{"formula": "the reaction CH3C(CH2)N* → CH2C(CH2)N* + H* on Ni/Si-terminated NiSi(010) (axes b < a < c)", "xc": "r2SCAN+rVV10//rev-vdW-DF2", "remark": "the same calculation in rev-vdW-DF2 missed its lab check", "activation barrier relative to the adsorbed reactant [eV]": 0.65}
{"formula": "alpha-Al₂O₃", "case": "zinc on the aluminum site neighboring gallium on the aluminum site, charge 0, spin 1/2, about C1 symmetry, nucleus: O with 3 Al at 1.88 to 2.02 Å, with the most spin", "xc": "DD-PBE0 on HSE06 geometries", "remark": "HSE06, which gave the structure, may spread the hole too far", "¹⁷O A_iso [MHz]": -51.6, "anisotropic part b of the ¹⁷O hyperfine interaction (A∥ = a_iso + 2b) [MHz]": -111, "¹⁷O quadrupolar coupling constant C_Q [MHz]": -12.4, "Voronoi atomic spin population ρ [electrons]": 0.696}
{"formula": "a-Ta₂O₅ surface, OH coverage 4.7 nm⁻²", "case": "reaction O-H* + O-Hf(NMe2)3* → (O)2Hf(NMe2)2* + HNMe2 (later ligand exchange; following O-H* + Hf(NMe2)4 → O-Hf(NMe2)3* + HNMe2; the grafted Hf is bonded to one O and one OH of the surface), slab model with a 1.27 nm² lateral cell", "xc": "HSE06-D3(BJ)//r2SCAN+rVV10", "remark": "r2SCAN+rVV10 missed its lab check on barriers; one patch of a glass that a learned potential made; the path ends above the lowest product, and the step's own rise may be far lower; the starting surface has a lower form", "overall energy barrier including desorption (largest rise from any state to a later one) [eV]": 1.83}
{"formula": "NH₂/NH-terminated β-Si₃N₄(0001) (6.0 NH₂ nm⁻², 6.0 NH nm⁻²)", "case": "band of the antisymmetric N-H stretch of weakly hydrogen-bonded NH2 bonded to Si (2 modes per cell) at the reacting site after the step N-MoF5* + NH3 → N-MoF4(NH2)* + HF (earlier: MoF6 binds at N-H and loses F as HF; one surface proton had also moved), computational cell 1.5 nm² in area", "xc": "PBEsol", "remark": "the product may have lower forms", "average interatomic distance in the bonds that stretch [Å]": 1.022}
{"formula": "PtAl", "sg": "P2₁3", "case": "free-standing 3.9 nm thick (100) film, at 300 K, transport along the less conducting in-plane <100> axis, 32 atomic layers thick, two Al/Pt surfaces each cut 0.92 Å above the adjacent Al/Pt layer", "xc": "RPBE on rescaled r2SCAN geometries", "remark": "not checked against measurements", "width-normalized ballistic conductance [G₀/nm]": 8.95, "G_ballistic/A [×10¹⁵ S/m²]": 0.175, "ballistic conductance per unit area relative to bulk": 0.756, "σ/σ_bulk (same constant τ)": 0.739}
{"formula": "gaseous TeH(vinyl)", "case": "name: hydrido(vinyl)tellurium", "xc": "binary-encounter-Bethe (BEB) theory on G0W0 levels//ωB97X-D3(BJ)", "remark": "not checked against measurements", "total ionization cross section at an incident electron energy of 10 eV [Å²]": 0.608, "total ionization cross section at an incident electron energy of 12 eV [Å²]": 1.50, "total ionization cross section at an incident electron energy of 15 eV [Å²]": 3.21, "total ionization cross section at an incident electron energy of 20 eV [Å²]": 5.80, "total ionization cross section at an incident electron energy of 30 eV [Å²]": 9.11, "total ionization cross section at an incident electron energy of 50 eV [Å²]": 11.2}
{"formula": "SiClCH₃ adsorbed on the (110) facet of tetragonal-phase MoSi₂ terminated by molybdenum and silicon", "xc": "RPBE//rev-vdW-DF2", "remark": "the same calculation in rev-vdW-DF2 missed its lab check", "energy of formation from CH₄(g), SiH₄(g), HCl(g) and H₂(g) [eV]": -0.78}
{"formula": "hexagonal La₂O₃", "case": "oxygen interstitial neighboring silicon on the lanthanum site, charge -1, on the O site with 4 La at 2.37 to 2.45 Å, atom: Si with 4 O at 1.63 to 1.68 Å, part of the defect", "xc": "r2SCAN ΔSCF", "remark": "such values missed their lab check; the frozen core may make Si's shifts 10 to 20% too large", "Si 2p BE shift referenced to the silicon-on-lanthanum defect with charge +1 [eV]": -0.55, "initial-state contribution to the Si 2p core-level shift relative to substitutional Si on the La site in charge state +1 [eV]": -0.52, "final-state contribution to the Si 2p core-level shift relative to Si on the La site in charge state +1 [eV]": -0.03}
{"formula": "4H-SiC", "case": "phosphorus on the carbon site neighboring gallium on the silicon site, energetically preferred configuration in each charge state", "xc": "r2SCAN", "remark": "not checked against measurements", "relaxation volume ΔV_rel of the 0 charge state [Å^3]": 15.5, "slope of the defect formation energy versus biaxial strain in the (001) plane (tensile positive) for charge state 0 [meV/%]": -394, "lowest slope of formation energy vs. tensile strain among defect orientations, uniaxial stress along [100], charge 0 [meV/%]": -171, "maximum ∂E_form/∂ε over orientations, uniaxial tension along [100] with lateral relaxation, charge state 0 [meV/%]": -151}
{"formula": "OH-terminated m-HfO₂(001) (7.6 bridging OH nm⁻²)", "case": "surface O atom (bonded to 2 Hf, and to Ta of the adsorbate; 0.6 Å below the adsorbate-free surface's top heavy atom; one of 2 alike) beside the adsorbed product of the step O-H* + Ta(NtBu)(NEt2)3 → O-Ta(NtBu)(NEt2)2* + HNEt2, areal coverage of 0.95 per square nanometer", "xc": "r2SCAN ΔSCF on r2SCAN+rVV10 geometries", "remark": "its lab check passed, but had no case like this; the product may have lower forms", "binding energy E_b of the oxygen 1s level with respect to the vacuum level of the surface without adsorbates (calibrated to one measured line) [eV]": 534.88, "O 1s chemical shift referenced to the substrate's own O 1s line [eV]": -0.42, "O 1s CLS in the initial-state approximation, relative to the substrate peak [eV]": -0.39, "final-state (screening) contribution to the O 1s binding energy shift from the substrate line [eV]": -0.03}
{"formula": "low-density a-InGaZnO₄ model with ρ = 5.24 g·cm⁻³", "case": "Zn atom (bonded to 4 O; 2.38 Å from the defect) at interstitial H (charge +1; as a hydroxyl; nearest metals Zn at 2.4 Å, Zn at 2.4 Å, Zn at 2.7 Å, In at 2.8 Å and Ga at 2.9 Å)", "xc": "HSE06 on r2SCAN geometries", "remark": "such values missed their lab check; a learned potential made the glass; includes a lasting rearrangement of the glass", "C_Q(⁶⁷Zn) [MHz]": 19.7}
{"formula": "baddeleyite (ZrO₂)", "case": "bismuth on the zirconium site, charge 0, spin 1/2, about C1 symmetry, nucleus: Bi with 7 O at 2.13 to 2.43 Å, part of the defect and with the most spin", "xc": "HSE06", "remark": "this charge is never the stable one; the isotropic part lacks core polarization", "²⁰⁹Bi hyperfine coupling, principal component smallest in absolute value [MHz]": 29509, "second-largest-magnitude principal hyperfine constant of ²⁰⁹Bi [MHz]": 29535, "largest-magnitude principal value of the ²⁰⁹Bi hyperfine tensor [MHz]": 29596}
{"formula": "RuH2 adsorbed on Al/Ru-terminated RuAl(110)", "xc": "rev-vdW-DF2", "remark": "some starts fell apart, so it may be short-lived", "shortest Ru-Ru bond length at the adsorbate/surface interface [Å]": 2.41, "closest Ru(ads)–Al(surf) contact [Å]": 2.57, "closest H(ads)–Ru(surf) contact [Å]": 1.78, "adsorbate Ru–H bond length [Å]": 1.85}
{"formula": "wurtzite GaN", "sg": "P6₃mc", "case": "gallium vacancy neighboring indium on the gallium site, net magnetization 1 μB (q = -2), 0 μB (q = -3)", "xc": "r2SCAN", "remark": "such energies were too low in their lab check", "vertical luminescence energy for conduction-band electron capture, initial defect charge -2 [eV]": 0.12, "vertical electron photoionization energy of the defect in charge state -3 [eV]": 0.90, "vertical optical emission energy, defect to valence band, charge -3 before capture [eV]": 1.47, "vertical photoionization energy for hole emission from charge state -2 [eV]": 2.25}
{"formula": "gas-phase abstraction W((CH3)3CN)2(N(CH3)2)2 + OH → W(CH3C(CH2)(CH3)N)((CH3)3CN)(N(CH3)2)2 + H2O", "xc": "ωB97X-D3(BJ)", "d(C-H) for the reacting bond of reactant 1 [Å]": 1.10, "MBO of the reacting C–H bond in reactant 1": 0.96, "W Hirshfeld charge (first reactant) [e]": 0.65, "Hirshfeld charge of the reaction-site C atom in the first reactant [e]": -0.12}
{"formula": "the reaction Ru(chd)(CO)3* + O* → Ru(cyclo[CH2CHCHCHCHCH])(CO)3* + OH* on Ru(10-11)", "case": "chd: 1,3-cyclohexadiene", "xc": "harmonic transition-state theory on r2SCAN+rVV10//rev-vdW-DF2", "remark": "the same calculation in rev-vdW-DF2 missed its lab check on barriers; an adsorbate's ring lies on the surface, and has nearly left its metal; a lower path, on which other bonds change too, may exist", "300 °C reverse rate constant per site at unit coverages, log10(k/s⁻¹)": -3.0}
{"formula": "H₂F₃⁻-induced splitting of the Si–N bond of the water-solvated silicon nitride cluster Si(OH)₂F-NHSiH₃", "case": "explicit solvation by 3 further H2O, 1 mol dm⁻³ etchant, by an associative mechanism", "xc": "ωB97M-V/SMD//B3LYP-D4", "remark": "this method missed its lab check; the change with temperature is unreliable; ωB97M-V's Si-N barriers are far below those from measured etch rates", "Δ‡G at 80 °C (greatest increase from the reactants or any preceding local minimum) [kJ/mol]": 51.8, "base-10 logarithm of the per-bond Eyring rate in s⁻¹ at 80 °C and an etchant concentration of 1 mol L⁻¹": 5.2}
{"formula": "pristine In₀.₅Ga₀.₅As(110)", "case": "surface Ga atom (bonded to 3 As, and to O of the adsorbate; 0.6 Å below the adsorbate-free surface's top heavy atom) beside intact adsorbed MeOH, areal coverage of 0.69 per square nanometer", "xc": "HSE06 ΔSCF on r2SCAN+rVV10 geometries", "remark": "its lab check passed, but had no case like this; the alloy is an ordered stand-in", "Ga 2p3/2 chemical shift referenced to the substrate's own Ga 2p3/2 line [eV]": 0.15}
{"formula": "decomposition of chemisorbed or physisorbed SiI₃CH₃ to surface-bound SiI₂CH₃ and I on Si/Ti-terminated Ti₅Si₃(0001)", "xc": "r2SCAN+rVV10//rev-vdW-DF2", "remark": "the same calculation in rev-vdW-DF2 missed its lab check; run without spin, with rev-vdW-DF2's change with spin added; the program warned about an electronic state; it probably has a faster way to split; DFT didn't follow the whole path", "activation barrier relative to the adsorbed reactant [eV]": 0.21, "transition-state energy referenced to the vapor-phase reactant [eV]": -1.59}
{"formula": "the first transition state in the aqueous cleavage of the B-N bond of B(NH2)(OH)-NHB(NH2)2 (a cluster model of boron nitride) by HF", "case": "3 further explicit waters, etchant at 1 mol/L, associative path; at this point: B-F forms", "xc": "ωB97M-V/SMD//B3LYP-D4", "Wiberg bond order between the central B and the leaving N": 1.08, "q_IAO(central B) [e]": 0.85, "intrinsic atomic orbital (IAO) charge of the departing nitrogen [e]": -0.84, "WBI of the forming B–F bond": 0.15}
{"formula": "amorphous InZnO_x (In/Zn = 1/1)", "case": "O atom (neighbours Zn at 1.99 Å (which has 4 O), In at 2.13 Å (5 O), In at 2.14 Å (5 O), In at 2.15 Å (5 O); 2.81 Å from the defect) at an O vacancy (charge +2; the missing O was bonded to 3 In and 1 Zn; nearest metals In at 2.0 Å, Zn at 2.2 Å, In at 2.4 Å, In at 2.5 Å and In at 3.5 Å)", "xc": "r2SCAN", "remark": "such values missed their lab check; a learned potential made the glass", "nuclear quadrupole coupling constant C_Q of ¹⁷O [MHz]": 1.44, "quadrupolar asymmetry parameter η_Q": 0.61}
{"formula": "Rh", "sg": "Fm3̄m", "case": "cleavage through a sheet of Y on Rh sites in the (111) plane, Y coverage 4.0 atoms nm⁻² or 1 per 4 primitive 1×1 cells, no net cell charge, cleavage through a 2.19 Å interlayer gap", "xc": "PBEsol on rescaled r2SCAN geometries", "remark": "not checked against measurements; may be of another magnetic state", "change in rigid work of separation per Y atom relative to the pure crystal [eV]": -0.76, "σ_max of the rigid traction–separation curve (estimated at the r²SCAN peak position) [GPa]": 31.7, "relative change in cohesive strength vs. the pure crystal (estimated at the r2SCAN peak-stress separation) [%]": -16.2}
{"formula": "bare Mo(110)", "case": "Ti atom (bonded to 4 F, and to Mo of the surface) of intact adsorbed TiF4, coverage 0.89 per nm²", "xc": "PBEsol ΔSCF on r2SCAN+rVV10 geometries", "remark": "its lab check passed, but had no case like this; its calibration, in a metal, may not carry over; less sure for a transition metal in a compound", "Ti 2p3/2 core-level binding energy relative to E_F (calibrated against one experimental peak) [eV]": 455.38}
{"formula": "Σ75 52.2° asymmetric (3 4̄ 0)/(2 1̄1 10) GB in fcc Ir with segregated O", "case": "lowest-energy decoration found, 3.61 solute atoms per nm²", "xc": "PBEsol + SOC + Landauer transport", "remark": "the same calculation in r2SCAN missed its lab check on pure metals' clean boundaries; the solute changed the boundary's structure", "excess specific resistance relative to the clean boundary [fΩ m²]": 0.089, "resistance–area product (RA) [fΩ m²]": 0.701, "⟨R⟩ for electrons impinging from the (3 4̄ 0) grain [%]": 57.8, "⟨R⟩ for electrons impinging from the (2 1̄1 10) grain [%]": 57.3, "G/A (Landauer) [×10¹⁵ S/m²]": 0.8213}